Computed values

Crystal & Space group & Case & Theory & Remark & Result \\
\hline
gaseous SeOF & - & name: fluorooxoselenium & ωB97X-D3(BJ) & - & zero-point energy 0.124 eV \\
(010)-oriented monoclinic HfO$_2$ between (110)-oriented molybdenum electrodes with an additional 5.6 oxygen atoms per square nanometre & - & Mo atom (bonded to 13 Mo at 2.55 to 3.23 Å; 2.2 Å into the electrode from the electrode's outer plane) in a stack & LAK ΔSCF on r2SCAN geometries & atoms' shifts narrowly missed their lab check; one small model of the interface & core-level Mo 3d5/2 binding energy (from the Fermi level, calibrated to one measured line) 228.14 eV; core-level Mo 3d binding-energy shift (relative to the mean line inside the electrode) -0.05 eV \\
solid Ru(C12H13)(C5Me5) (C12H13 has SMILES CC1(C)C=CC=C2C=CC=C[C-]21) & - & molecular crystal, space group P21/c, 4 formula units per primitive cell & PBE0-D4//rev-vdW-DF2 & the same calculation in rev-vdW-DF2 missed its lab check on differences between like compounds & static sublimation energy (no vibrations) 97.8 kJ/mol; sublimation enthalpy at 298 K (estimated as the static energy minus 2RT) 92.8 kJ/mol; D4 dispersion part of the static sublimation energy 118.8 kJ/mol \\
rutile SnO2 & P42/mnm & As on Sn's site, in its lowest form at each charge & HSE06 & not checked against measurements & relaxation volume (charge +1, Fermi level at the valence band top) -10.5 Å³; relaxation volume (charge +1, Fermi level at the conduction band bottom) -1.7 Å³; slope of the formation energy with tensile biaxial strain in the (001) plane (charge +1, Fermi level at the valence band top) 133 meV/%; slope of the formation energy with tensile strain under uniaxial stress along [100] (charge +1, Fermi level at the valence band top) 28 meV/% \\
TiN(111)/orthorhombic Hf$_{0.5}$Zr$_{0.5}$O$_2$/TiN(111) stack with 5.6 additional O atoms per nm² & - & Zr atom (bonded to 6 O at 2.05 to 2.31 Å; 2.2 Å from the defect's centre; 2.8 Å into the orthorhombic Hf0.5Zr0.5O2 from the electrode's outer plane that the polarization points away from) at an O vacancy (1.3 Å outside the electrode's outer plane that the polarization points away from) in a stack & r2SCAN & one small model of the interface; the oxide has a head-to-head domain wall & Bader charge of Zr (ground state) 2.23 e \\
monoclinic gallium(III) oxide & - & substitutional Na on the Ga site, charge -1, spin 1/2, on the Ga site with 6 O at a mean 2.00 Å, about C1 symmetry, nucleus: Ga with 6 O at 1.94 to 2.07 Å, 4.45 Å from the atom with the most spin & r2SCAN on HSE06 geometries & - & quadrupole coupling eQVzz/h of ⁶⁹Ga 11.9 MHz; net spin on the atom (in its Voronoi cell) 0.001 electrons \\
non-crystalline Al$_2$O$_3$ & - & reaction Al-O + CH3OH → Al-OCH3 + H-O of one molecule with one Al-O bond, at one 1.81 Å bond picked as typical, with the attacked Al bonded to 4 O, and the leaving O to 4 Al at angles of 105°, 106° and 109° to the bond, with the molecule beside it, before it reacts & r2SCAN+rVV10 & a learned potential made the glass; other bonds change too & distance from the attacked Al to the leaving O 1.87 Å; distance from the attacked Al to the molecule's O 2.77 Å; distance from the molecule's O to the transferred H 0.99 Å; distance from the leaving O to the transferred H 4.43 Å \\
pristine NiSi(010) in the Pnma setting with b as the smallest lattice parameter & - & C atom (in C2H6ClSi; bonded to 3 H and Si; one of 2 alike) of reacted SiMe2Cl2 (split into C2H6ClSi (on Ni and Si) and Cl (on Si)), coverage 0.89 × 10¹⁴ cm⁻² & r2SCAN on r2SCAN+rVV10 geometries & the thin slab distorts; the surface is metastable, as it has a lower form; other products may be lower & Bader charge of C (ground state) -0.78 e; Bader charge of C (with the core hole, counting its charge) -1.43 e; adsorbate's gain of Bader electrons with the core hole (which overstates the charge transfer) 0.70 \\
gaseous SnMe(NH2)2 & - & name: diamido(methyl)tin & ωB97X-D3(BJ) & - & Sn-C distance 2.156 Å; Sn-N distance (center to ligand) 2.043 Å; smallest C-Sn-N angle 104 degrees; largest C-Sn-N angle 107 degrees; N-Sn-N angle 101 degrees \\
one CO molecule on free-standing monolayer h-BN with a ten-atom hole (two fused rings) whose 8 rim atoms each carry one H & - & the relaxed defect's two sides differ, and one is called the upper, in its physisorption well on the upper side & r2SCAN+rVV10 & - & O-C bond length in the molecule 1.135 Å; largest displacement of an atom of the sheet 0.23 Å; net spin moment 0.00 μB \\
hydrogen-terminated Si(001)-2×1 surface, in-plane strain +1.5% (positive = tensile) & - & neutral Ge atom on Si's site, surface cell area 2.44 nm² & RPBE//r2SCAN+rVV10 & r2SCAN+rVV10 missed its lab check & segregation energy from the ninth atomic layer to the sixth atomic layer (negative if favourable) 0.00 eV \\
SiC & P63mc & quadruple Shockley stacking fault (4,4) on (0001), 4H polytype, Zhdanov numbers counted towards the Si face & HSE06 on r2SCAN geometries & - & step in an electron's potential energy across the fault (going towards the cation face) -0.259 eV \\
the gas-phase dissociation SbFBr2⁺ → SbBr2⁺ + F & - & - & ωB97M-V//ωB97X-D3(BJ) & not checked against measurements & dissociation energy at 0 K 2.55 eV \\
dissociation of adsorbed AlHCl2 into adsorbed AlCl2 and H on Ir(111) & - & - & harmonic transition-state theory on rev-vdW-DF2 & this method missed its lab check on barriers; a bond is so stretched that an adsorbate may be little more than its pieces & log10 of the forward rate constant in s⁻¹ (200 °C) 12.0; log10 of the forward rate constant in s⁻¹ (300 °C) 12.2; log10 of the forward rate constant in s⁻¹ (400 °C) 12.4 \\
antimony–iridium neutral-atom pair in isolation & - & lowest-lying state found, measured from the free-atom dissociation limit & scalar-relativistic PBE0 & not checked against measurements & interaction energy (0.4 Å apart) 8497.4 eV; interaction energy (0.45 Å apart) 5905.6 eV; interaction energy (0.5 Å apart) 4243.9 eV; interaction energy (0.6 Å apart) 2349.9 eV; interaction energy (0.7 Å apart) 1351.1 eV; interaction energy (0.8 Å apart) 798.7 eV \\
amorphous SiO$_2$ with 4.1×10¹⁴ OH/cm² & - & reaction [CH3O3S]* + Ru(EtCp)2 → EtCp* + [CH3O3S]Ru(EtCp) (Ru(EtCp)2 = bis(ethylcyclopentadienyl)ruthenium) at a full inhibitor layer of methanesulfonic acid (bound by MeSO3H + OH* → CH3SO3* + H2O; 3.4 per nm²), less one molecule per cell,, 1.45 nm² supercell, gas pressure 10 Pa & transition-state theory on rev-vdW-DF2//r2SCAN+rVV10 & not checked against measurements; from a constrained structure, not a true saddle; one patch of a glass that a learned potential made; the constraint may raise the top; the slab has a lower form; with estimated vibrations & log10 of the net rate per site in s⁻¹, ignoring competing reactions (150 °C) -39.7; log10 of the net rate per site in s⁻¹, ignoring competing reactions (250 °C) -32.8; log10 of the net rate per site in s⁻¹, ignoring competing reactions (350 °C) -28.0 \\
amorphous Ga-Zn mixed oxide with a molar Ga-to-Zn ratio of 1:2 & - & O atom (bonded to 1 Ga and 3 Zn; 3.39 Å from the defect) at an O vacancy (charge +2; the missing O was bonded to 4 Zn; nearest metals Zn at 2.2 Å, Zn at 2.6 Å, Zn at 3.0 Å, Ga at 3.1 Å and Zn at 3.2 Å) & HSE06 on r2SCAN geometries & such values missed their lab check; a learned potential made the glass & quadrupole coupling C_Q of ¹⁷O -1.55 MHz \\
non-crystalline La$_2$Si$_2$O$_7$ & - & reaction Si-O + H2O → Si-OH + H-O of one molecule with one Si-O bond, for a representative 1.6 Å bond between the Si under attack (bound to 4 O) and the leaving-group O (bound to 1 Si and 2 La, at 124° and 134° to the bond) & r2SCAN on r2SCAN+rVV10 geometries & the same calculation in r2SCAN+rVV10 missed its lab check on reaction energies; a learned potential made the glass; other bonds change too; the search is unsure in glasses with a metal & reaction energy (from the free gas and the empty glass, negative if favourable) 0.48 eV \\
amorphous In-Zn mixed oxide with a molar In-to-Zn ratio of 1:1 & - & O atom (bonded to 1 In and 3 Zn; to 1 In and 2 Zn without the defect; 3.71 Å from the defect) at interstitial H (charge -1; as H on metal; nearest metals Zn at 1.6 Å, In at 1.9 Å, Zn at 2.4 Å, Zn at 2.7 Å and In at 2.8 Å) & LAK on r2SCAN geometries & such values missed their lab check; a learned potential made the glass; usually not the lowest form at this charge & quadrupole coupling C_Q of ¹⁷O 2.83 MHz \\
substrate-free ZrO$_2$ film with a thickness of 6 cation layers, cut parallel to the (001) plane of the polar Pca21 crystal & - & polar c axis, 2 O replaced by NH per 27 Å² cell on each surface, faces labeled by the as-cut polarization & r2SCAN+rVV10 & not checked against measurements; the film left that phase as it relaxed, and what it became depends on the search & mean bond length of O bound to 3 cations (at the polarization's positive face) 2.11 Å; mean Bader charge of O bound to 3 cations (at the polarization's positive face) -1.33 e \\
reduced-density amorphous InGaZnO$_4$ (ρ = 4.75 g cm⁻³) & - & O atom (neighbours Ga at 1.84 Å (which has 3 O), Ga at 1.87 Å (4 O), In at 2.34 Å (5 O); 2.59 Å from the defect) at an O vacancy holding two H (charge 0; as two H on metals; the missing O was bonded to 2 In, 1 Ga and 1 Zn; nearest metals In at 2.0 Å, Ga at 2.3 Å, In at 2.5 Å, Zn at 2.5 Å and Zn at 3.4 Å) & r2SCAN & such values missed their lab check; a learned potential made the glass & quadrupole coupling C_Q of ¹⁷O 5.23 MHz; field-gradient asymmetry η 0.40 \\
uncovered (110) face of molybdenum & - & surface Mo atom (bonded to 10 Mo, and to C and Ga of the adsorbate; 0.1 Å above the adsorbate-free surface's top heavy atom) beside reacted GaMe3 (split into CH3Ga (on Mo) and 2 × CH3 (on Mo)), coverage 0.89 × 10¹⁴ cm⁻² & r2SCAN+rVV10 & other products may be lower & shortest bond length Mo-Mo 2.70 Å; longest bond length Mo-Mo 3.18 Å; bond length Mo-C (to the adsorbate) 2.47 Å; bond length Mo-Ga (to the adsorbate) 3.09 Å \\
Sc3PbB & Pm-3m & r2SCAN structure & r2SCAN with spin–orbit coupling & - & ballistic conductance per area (across the (001) plane) 0.103 ×10¹⁵ S/m²; ballistic conductance per area (across the (110) plane) 0.103 ×10¹⁵ S/m²; ballistic conductance per area (across the (111) plane) 0.105 ×10¹⁵ S/m² \\
hydroxylated monoclinic HfO2(-111), with 2.3 terminal OH and 2.3 bridging OH per nm² & - & surface Hf atom (bonded to 6 O, and to F of the adsorbate; 1.9 Å below the adsorbate-free surface's top heavy atom) beside intact adsorbed SF6, coverage 0.76 per nm² & PBEsol ΔSCF on r2SCAN+rVV10 geometries & its lab check passed, but had no case like this; less sure for a transition metal in a compound & core-level Hf 4f7/2 binding-energy shift (relative to the substrate's own line) -0.07 eV \\
orthorhombic lanthanum nickel phosphide LaNi$_5$P$_3$ & Cmcm, No. 63 & r²SCAN geometry, a < c < b setting & LAK + Boltzmann transport with a constant relaxation time & the same calculation in r2SCAN missed its lab check on Hall coefficients for a constant mean free path & ordinary weak-field Hall coefficient at 295 K (negative if electron-like) (field along a) 3.37 ×10⁻¹⁰ m³/C; ordinary weak-field Hall coefficient at 295 K (negative if electron-like) (field along b) 0.076 ×10⁻¹⁰ m³/C; ordinary weak-field Hall coefficient at 295 K (negative if electron-like) (field along c) 3.20 ×10⁻¹⁰ m³/C; ordinary weak-field Hall coefficient at 295 K (negative if electron-like) (averaged over directions) 2.22 ×10⁻¹⁰ m³/C \\
thermal ALD cycle Rh(acac)(CO)$_2$ / purge / H$_2$ / purge for Rh on Rh(111) & - & doses: 10 Pa for 2 s then 100 Pa for 10 s, with 5 s purges, acac: acetylacetonate & a mean-field microkinetic model on optB88-vdW//rev-vdW-DF2 (worse than guessing on published processes) & this model missed its lab check; the model has no sink for the precursor's carbon, so any that stays limits growth & lowest temperature of the ALD window (scanned from 50 to 400 °C) 200 °C \\
gas-phase silylation MoH2Cp2 + SiH4 → MoH(SiH3)Cp2 + H2 & - & - & ωB97X-D3(BJ) & - & activation entropy at 298 K and 1 bar (from separated reactants, singlet path) -155.4 J/(mol K); zero-point contribution to the activation enthalpy (from separated reactants, singlet path) -0.6 kJ/mol \\
beta-Si3N4 & P63/m & interstitial H next to interstitial H, charge -1, spin 1/2, about Cs symmetry, nucleus: Si with 4 N at 1.74 to 1.85 Å, with the most spin, mean of 2 alike & DD-PBE0 on HSE06 geometries & this charge is never the stable one & net spin on the atom (in its Voronoi cell) 0.244 electrons \\
aqueous half-reaction [Cu(C2H3O2)(H2O)5]⁺ + e⁻ ⇌ [Cu(C2H3O2)(H2O)] + 4 H2O & - & ligand, in any protonation state: acetate & ωB97M-V/SMD//B3LYP-D4 with 12 explicit outer waters & the method's mean absolute error on like measurements is 0.19 V & standard reduction potential vs SHE 0.17 V \\
WCl$_5$···B(OH)(OSiH$_3$)$_2$ reactant complex leading to W(OB(OSiH$_3$)$_2$)Cl$_4$ and HCl in the gas phase & - & doublet; second reactant: a molecular model of boron's hydroxyl; surface modeled: silica & PW6B95-D3(BJ)//ωB97X-D3(BJ) & not checked against measurements; strong spin-orbit coupling is left out & enthalpy at 298 K relative to the separated reactants -58.9 kJ/mol \\
isolated Mo adatom on W(110) with 25% Pt in the top layer & - & - & r2SCAN+rVV10 & the added element's arrangement is assumed & distance to the nearest W atom (at the easiest hop's saddle) 2.29 Å; height above the clean surface's outermost atom (at the easiest hop's saddle) 1.84 Å; Bader charge (at the easiest hop's saddle) 0.23 e; magnitude of its Hirshfeld spin moment (at the easiest hop's saddle) 0.00 μB \\
HfO$_2$ (polar orthorhombic Pca2₁) doped with Ba on 3.12% of the cation sublattice and charge-balanced by vacancies on 1.56% of O sites & - & (001) film with ε$_{xx}$ = ε$_{yy}$ = -1% in the film plane, one Hf$_{31}$BaO$_{63}$ SQS supercell, homogeneous reversal via space group Pbcm, O atoms traversing the cation planes & r2SCAN & not checked against measurements & switching barrier 163.9 meV per formula unit; energy of the reversed state relative to the start, with the dopants left in place -0.1 meV per formula unit; spontaneous polarization (half the charge switched along c) 65.2 μC/cm² \\